[r²SCAN on r²SCAN+rVV10 geometries] bare (0001) face of beta-Si₃N₄, reacted SiMe3(NHSiMe3) (split into C5H16NSi2 (on N and Si) and CH3 (on Si)), 0.67 nm⁻² coverage (remark: the surface is metastable, as it has a lower form; other products may be lower): adsorbate-induced vacuum level shift relative to the adsorbate-free surface = -1.14 eV
[r²SCAN on r²SCAN+rVV10 geometries] amorphous Al2O3 with 7.2 F per nm², intact adsorbed AlMe2(OiPr), coverage 0.90 per nm² (remark: one small patch, and a learned potential made the glass; the surface is metastable, as it has a lower form; a bond of the surface opens): adsorbate-induced vacuum level shift relative to the adsorbate-free surface = -0.53 eV